Simulation summary

Within DFT (r2SCAN), the (10-11) surface of CuGa15Si16O48 (P31m) is found to have a surface energy of 1.20 J/m2.
Within r2SCAN+rVV10, the (110) surface of GaAlN2 (Pna21) is found to have a surface energy of 2.40 J/m2.
the (01-15) LuFe2Co surface (#166) was studied in DFT (r2SCAN), where its surface energy equals 2.03 J/m2.
the (010) La3Ge5 surface (#43) was studied in DFT (r2SCAN), where its surface energy equals 0.87 J/m2.
the (102) defect chalcopyrite zinc thiogallate surface (#82) was studied in r2SCAN+rVV10, where its surface energy equals 0.80 J/m2.
the (0001) ScCd3 surface (#194) was studied in DFT (r2SCAN), where its surface energy equals 0.86 J/m2.
the (100) Ag3CuS2 surface (#88) was studied in DFT (r2SCAN), where its surface energy equals 0.33 J/m2.
the (012) WNi surface (#11) (no spin) was studied in DFT (r2SCAN), where its surface energy equals 3.04 J/m2.
Within DFT (r2SCAN), the (010) CuGe2As3 surface (#9) is found to have a surface energy of 0.72 J/m2.
the (001) Ag3SiTe4 surface (#121) was studied in r2SCAN+rVV10, where its surface energy equals 0.39 J/m2.
The (001) surface of K3O(NO2) (#108) was studied in DFT (r2SCAN), where its surface energy equals 0.29 J/m2.
the (20-21) Sc2InN surface (#194) was studied in DFT (r2SCAN), where its surface energy equals 1.30 J/m2.
Within r2SCAN+rVV10, the (001) CuGa3As2Te2 surface (#115) (remark: may be polar) is found to have a surface energy of 1.14 J/m2.
Within r2SCAN+rVV10, the (311) surface of CsOs2O6 (Fd-3m) is found to have a surface energy of 1.05 J/m2.
Within DFT (r2SCAN), the (110) Cs2ZnSnTe4 surface (#121) (remark: may be polar) is found to have a surface energy of 0.52 J/m2.
Within DFT (r2SCAN), the (11-23) surface of Ga3O3(AsO4) (#160) (remark: may be polar) is found to have a surface energy of 1.35 J/m2.